PET-OMat-S (machine-learned potential) run on UCd (P4/mmm) finished: energy of formation = 0.25 eV per atom
TM run on BaNbP2O8 (P-3m1) (remark: doubtful: it includes the strain energy of another functional's geometry) finished: energy of formation = -2.60 eV per atom
HSE06 run on Al5Cu2NiRu2 (Cm, monoclinic) finished: energy of formation = -0.43 eV per atom
MS-B86bl run on TaMo3Se8 (P-3m1, trigonal) (remark: doubtful: it includes the strain energy of another functional's geometry) finished: energy of formation = -0.42 eV per atom
mBEEF run on Pd2HfO6 (P-31m, trigonal) finished: energy of formation = -1.65 eV per atom
HSE06 run on NbMoHf (P4/nmm, tetragonal) (remark: doubtful: it includes the strain energy of another functional's geometry) finished: energy of formation = -0.04 eV per atom
PBEsol run on YSc2GaN4 (Pmmm) finished: energy of formation = -1.48 eV per atom
SevenNet-l3i5 (machine-learned potential) run on In4BaO7 (Pmmn, orthorhombic) finished: energy of formation = -1.71 eV per atom
r2SCAN+D3(BJ) run on C5H9Cl4Hg2NO2 (P1, triclinic) finished: energy of formation = -0.53 eV per atom
OFR2 run on Bi4Sb3Se (Pm, monoclinic) finished: energy of formation = -0.04 eV per atom
HSE06 run on MgSrSi4 (P6/mmm, hexagonal) (remark: doubtful: it includes the strain energy of another functional's geometry) finished: energy of formation = -0.02 eV per atom
PET-OMat-S (machine-learned potential) run on Sb2Te3 (I41md) finished: energy of formation = 0.06 eV per atom [lab value: Sb2Te3 (rhombohedral, R-3m): formation enthalpy = -56.5 kJ/mol, or -0.117 eV/atom (298 K)]
LDA run on Al4CuNiIr2 (Amm2, orthorhombic) (remark: doubtful: it includes the strain energy of another functional's geometry) finished: energy of formation = -0.75 eV per atom
LDA run on SnMgKRbTe4 (P4222, tetragonal) finished: energy of formation = -0.71 eV per atom
PBEsol run on VKHFBr2 (Pmmm, orthorhombic) finished: energy of formation = -1.37 eV per atom
HSE06 run on BiPO4 (I41/amd, tetragonal) finished: energy of formation = -2.02 eV per atom [lab value: BiPO4 (monoclinic, P21/c): formation enthalpy = -1173 kJ/mol]